Calculated properties

r²SCAN run on HfIrSn(1 1 0) (space group F-43m), 4.5 Å film finished: average DOS within approximately ±0.2 eV of the Fermi level = 1.283 states/eV per atom
r²SCAN run on BaLaTe2(10-10) (space group R-3m), 8.0 Å film finished: average DOS within approximately ±0.2 eV of the Fermi level = 0.886 states/eV per atom